formula; space group; system; method; remark; Si-29 contact hyperfine constant [MHz]; ²⁹Si anisotropic HFCC A_aniso (A∥ = A_iso + 2A_aniso) [MHz]
diamond cubic elemental silicon; Fd-3m; Mn_{i} defect, charge 0, spin 3/2, about C3v symmetry, nucleus: Si with 4 Si at 2.36 to 2.42 Å and 1 Mn at 2.70 Å, 2.7 Å from the atom with the most spin, mean of 3 alike; HSE06; the isotropic part lacks core polarization; -4.47; -1.53